First-principles data

Crystal	Symmetry	System	Theory	Remark	Result
NbVB8	C2/m	at 6 GPa	HISS	-	density of states within about 0.2 eV of the Fermi energy 0.242 states/eV per atom
Ag2MnInO4	C2/m	-	DFT-LDA	doubtful: it includes the strain energy of another functional's geometry	heat of formation -1.25 eV per atom
Al₂SnSi₃O₁₁	P1	-	rVV10	-	mean atomic volume 13.6 Å^3/atom
RbMg₄Sb₃	P4/mmm	at a pressure of 4 GPa	DFT (PBEsol)	-	lowest ω_opt(Γ) (< 0 if imaginary) 64.87 cm^-1
vacancy-ordered double perovskite Cs₂SnBr₆	Fm3̄m	-	N12	-	mean atomic volume 38.3 Å^3/atom
CaCdZn2S4	Amm2	-1.5% uniaxial strain along [100]	r²SCANh	-	computed direct band gap 2.757 eV
Mg2SeTe	I-42d	-	DFT (PBEsol)	-	maximum phonon frequency at Γ (simulation cell) 299.8 cm^-1
YAlN₂	C2/m	-	mBJ	-	computed direct band gap 3.325 eV
HfTiBS	P63mc	-	mBEEF	-	mean atomic volume 14.4 Å^3/atom
LiNiBr4	I-4	-	DFT-LDA	-	mean atomic volume 25.2 Å^3/atom
Ba₂AlNbO₆	Fm3̄m	-	DFT (PBEsol)	doubtful	average electron effective mass 0.96 m_0
AgAu₂TeSe₃I	Cm	+1.5% axial strain in the [001] direction	DFT (PBEsol)	-	computed band gap 0.39 eV
ZnIn₂SnP₄	I4̄2m	-	r2SCAN meta-GGA	-	mean atomic volume 24.2 Å^3/atom
Ru2Ni3Ag	P4/mmm	-	DFT (PBEsol)	-	mean atomic volume 12.4 Å^3/atom
La₂LuNi₂	Cmmm	-	HSE06 hybrid DFT	-	density of states within about 0.2 eV of the Fermi energy 0.530 states/eV per atom
CsRbKAt₃	C2/m	-	r2SCAN meta-GGA	-	heat of formation -1.76 eV per atom
ScGa4N5	I4/m	-	PET-MAD-S 1.6 (machine-learned potential)	-	heat of formation -0.60 eV per atom
NbOsSb	F4̄3m	-	HSE12	without LO-TO splitting	maximum zone-center phonon frequency (no LO-TO splitting) 208 cm^-1
CsNa₂H₃	Immm	-	DFT-LDA	-	ε(0) 9.1
Rb₂PbCd₂Se₄	C2/m	+2% axial strain in the [010] direction	r2SCAN meta-GGA	-	cell length a 16.55 Å; unit-cell parameter b 4.491 Å; c-axis lattice parameter 8.186 Å; D_calc 5.316 g/cm^3; mean NN distance 2.890 Å; distance from cadmium to the closest atom in its first coordination shell 2.583 Å
SrCu2Cd	R-3m	-	MACE-MPA-0 (machine-learned potential)	-	Voigt–Reuss–Hill shear modulus 15.65 GPa; Young's modulus (Voigt–Reuss–Hill average) 40.98 GPa; single-crystal elastic constant C11 77.59 GPa; single-crystal elastic constant C12 48.11 GPa; single-crystal elastic constant C13 13.27 GPa; single-crystal elastic constant C33 44.95 GPa
LaBiScAlO6	R3	-	PBEsol+SOC	-	computed band gap 2.52 eV
Sn6SiO8	F-43m	-	DD-r²SCANH	-	strong-absorption edge at α = 10 × 10⁴ cm⁻¹ 4.123 eV; reflectivity R(λ = 589 nm) 14.69 %; index of refraction at 589 nm 2.243; optical constant k at λ = 589 nm 0.000; index of refraction at 193 nm 2.013; optical constant k at λ = 193 nm 1.705
TiRuAl₂	Fm3̄m	-	PET-OMat-S (machine-learned potential)	-	heat of formation -0.45 eV per atom